Simulation summary

According to LAK on r2SCAN geometries, an O atom (bonded to 3 In and 1 Zn; to 2 In and 2 Zn without the defect; 3.84 Å from the defect) at an O vacancy holding one H (charge +1; as H on metal; the missing O was bonded to 1 In and 3 Zn; nearest metals Zn at 1.6 Å, Zn at 2.3 Å, In at 2.3 Å, Zn at 2.9 Å and Zn at 3.6 Å) in indium zinc oxide (amorphous, 1 In per 2 Zn) (remark: such values missed their lab check; a learned potential made the glass; includes a lasting rearrangement of the glass) has a ¹⁷O C_Q of 2.10 MHz. At the rev-vdW-DF2 on r2SCAN+rVV10 geometries level, the reaction Si-N + NH3 → Si-NH2 + H-N of one molecule with one Si-N bond in Hf₂Si₂O₅N₂ in the amorphous state (cleavage of one typical 1.7 Å bond between the attacked Si (bonded to 2 O, 2 N) and N (bonded to 3 Si, at 122° and 123° to the cleaved bond)) (remark: barely checked against measurements; a learned potential made the glass; other bonds change too; probably about 0.2 eV too low, to judge by coupled cluster on molecules; the search is unsure in glasses with a metal; includes the molecule's move from another atom, where it may react more easily; the attacked bond doesn't fully break; a higher saddle may lie on the way) shows an energy barrier relative to the most stable pre-reaction complex at the bond of 3.54 eV. At the B3LYP-D4/C-PCM level, the fifth intermediate in the aqueous cleavage of the Si-N bond of SiF3-NHSiH3 (a cluster model of silicon nitride) by water (helped by H3PO4) (3 further explicit waters, etchant at 1 mol/L, associative path; at this point: adduct) shows a Si-N bond distance (bond to the leaving group) of 1.954 Å, a d(Si–O) of the new bond of 1.646 Å and an angle subtended at the central atom by the added group and the leaving group of 89 °. According to optB88-vdW//r2SCAN+rVV10, an inhibitor layer of acetone (bound by acetone → C3H5O* + ½ H2) on pristine Ru(0001) (supercell area of 1.57 nm²) (remark: r2SCAN+rVV10 missed its lab check on layers' densities and losses) has a number of molecules per unit area at saturation (until sites run out or further molecules gain over 1.0 eV less than the first) of 5.1 molecules per nm².